Calculated properties

Within r²SCAN+rVV10, triclinic C10H6N2O4S (space group No. 2) is found to have a main component Vzz of the EFG tensor at S of -18.6 ×10²¹ V/m², an electric field gradient asymmetry η at the sulfur nucleus of 0.93, a magnitude of the S quadrupole coupling constant of 31.3 MHz and a maximum sulfur nuclear quadrupole resonance (NQR) frequency of 17.7 MHz.